DFT results

When free-standing 2H-MoSe2 monolayer with an adsorbed Ru atom is calculated with HSE (remark: the same atoms are lower as another defect; such sites, shapes and spins missed their lab check), the net spin moment (charge +1) is 3 μB, the distance from the Ru atom to its nearest neighbour, Se (charge +1) is 2.48 Å, the height of the Ru atom above the sheet's outer atomic plane (charge +1) is 1.51 Å, the Bader charge of the Ru atom (charge +1) is 0.47 e, the net spin moment (charge 0) is 2 μB and the distance from the Ru atom to its nearest neighbour, Se (charge 0) is 2.37 Å.
When a surface O atom (bonded to Ir, and to C of the adsorbate; 0.7 Å above the adsorbate-free surface's top heavy atom) beside intact adsorbed acetylacetone (enol) on Ir(111), with a quarter layer of O in fcc hollows (2×2) (coverage 0.98 per nm²) is calculated with r2SCAN ΔSCF on r2SCAN+rVV10 geometries (remark: its lab check passed, but had no case like this; a bond of the surface opens), the core-level O 1s binding energy (from the Fermi level, calibrated to one measured line) is 530.03 eV.
When Al(CH3CH(CH2)CH3)2Cl* → Al(CH3CH(CH2)CH3)Cl* + CH3CH(CH2)CH3* on the Al-terminated Al3Ta(110) surface is calculated with rev-vdW-DF2 (remark: this method puts whole depositions too far uphill; a pose with a barely broken bond is lower), the reaction energy (each species adsorbed separately) is 0.14 eV.
We ran r2SCAN + spin-orbit coupling on L12 LaSn3 (remark: not checked against measurements; the lattice has imaginary phonons at 295 K in one or more functionals) and found that its ballistic conductance per area (across the (001) plane) is 0.740 ×10¹⁵ S/m², its ballistic conductance per area (across the (110) plane) is 0.722 ×10¹⁵ S/m², its ballistic conductance per area (across the (111) plane) is 0.716 ×10¹⁵ S/m² and its ballistic conductance per area (mean over all planes) is 0.731 ×10¹⁵ S/m².